First-principles data

Within r²SCAN with HSE06 band edges, Cr on Ti's site in cubic SrTiO3 (Pm-3m) (in the growth that favours it most, with chemical potentials relative to the elements of -3.37 eV for Cr and -7.14 eV for Ti) (remark: not checked against measurements) is found to have a formation energy in the +2 charge state with the Fermi level at the valence band maximum of -2.22 eV, a formation energy in the +1 charge state with the Fermi level at the valence band maximum of -1.22 eV, a formation energy in the 0 charge state with the Fermi level at the valence band maximum of 0.07 eV and a formation energy in the -1 charge state with the Fermi level at the valence band maximum of 1.70 eV.

The reaction [C6H5N]H* + MoOF4 → [C6H5N]MoOF3* + HF at a full inhibitor layer of aniline (bound by aniline → C6H6N* + ½ H2; 2.6 per nm²) on Mo(110) (clean surface) (1.54 nm² supercell, gas pressure 10 Pa) was studied in transition-state theory on rev-vdW-DF2//r²SCAN+rVV10 (remark: not checked against measurements; each molecule is taken to wait as the bound ion; its electronic state is in doubt; the adsorbed precursor is ionized, so this holds only at about one per cell; with estimated vibrations), where its log₁₀ of the net reaction rate per surface site (s⁻¹) at 250 °C, side reactions ignored equals -6.2, its log₁₀ of the net reaction rate per surface site (s⁻¹) at 400 °C, side reactions ignored equals -4.1 and its log₁₀ of the net reaction rate per surface site (s⁻¹) at 550 °C, side reactions ignored equals -3.3.